Simulation summary

Hg₃Zn₄ [R3̄m, no. 166] was studied in DFT (r2SCAN), where its density ρ equals 10.16 g/cc, its E_coh per atom equals 0.97 eV per atom and its electronic density of states at the Fermi level N(EF) equals 0.278 per eV per atom.

Within DFT (r2SCAN), CdBeSi₂O₆ [C222, no. 21] is found to have a density ρ of 3.57 g/cc and an E_coh per atom of 5.74 eV per atom.

Within DFT (r2SCAN), ScRhPd₄H₄ [Cmmm, no. 65] is found to have a density ρ of 9.41 g/cc, a decomposition energy ΔEd (compound minus competing phases) of 25 meV atom⁻¹, an E_coh per atom of 3.89 eV per atom and an electronic density of states at the Fermi level N(EF) of 0.22 per eV per atom.

Within DFT (r2SCAN), Ti3AlC2 [P63/mmc] is found to have a density ρ of 4.25 g/cc, a decomposition energy ΔEd (compound minus competing phases) of -9 meV atom⁻¹, an E_coh per atom of 6.36 eV per atom and an electronic density of states at the Fermi level N(EF) of 0.28 per eV per atom. As measured, Ti3AlC2 (P63/mmc) has a density of 4.2 g/cm³ (312 MAX phase).